DFT results

Sc$_2$GaAlO$_6$ [R3, no. 146]; MACE-MPA-0 (machine-learned potential); elastic constant C44: 85.86 GPa; Poisson's ratio (Hill average): 0.303; longitudinal speed of sound in a polycrystal: 8.236 km/s; transverse speed of sound in a polycrystal: 4.375 km/s; elastic Debye temperature: 661.8 K
Mo [Im-3m]; GGA-PBEsol; elastic constant C44: 109.8 GPa [expt.: C44 110 GPa (single crystal, 293 K, ultrasonic)]
ZrMoN$_2$ [P$\bar{6}$m2, no. 187]; MACE-MPA-0 (machine-learned potential) (remark: doubtful: it relaxed to a cell whose proportions differ from the given one's by over 8%); elastic constant C44: 116.2 GPa; Poisson's ratio (Hill average): 0.324; longitudinal speed of sound in a polycrystal: 6.526 km/s; transverse speed of sound in a polycrystal: 3.332 km/s; elastic Debye temperature: 497.1 K
CsCl-type ScPt; r²SCAN; elastic constant C44: 55.30 GPa; Poisson's ratio (Hill average): 0.366; longitudinal speed of sound in a polycrystal: 4.345 km/s; transverse speed of sound in a polycrystal: 1.998 km/s; elastic Debye temperature: 256.8 K [expt.: Debye temperature 227 K (CsCl type, calorimetric, extrapolated to 0 K)]